DFT results

| crystal | symmetry | system | method | density of states within about 0.4 eV of the Fermi energy [states/eV per atom] |
|---|---|---|---|---|
| Hf₃Ti₂C₂N₃ | Imm2 | neutral Hf vacancy (site 3 of 3), 50-atom supercell | BEEF-vdW | 0.247 |